3C-carborundum in #216, Co interstitial defect (Co_i) by hybrid DFT (HSE06) (remark: a lower state may be missing; this method missed its lab check on levels) => emission width at 300 K (hole capture at charge 0) 0.46 eV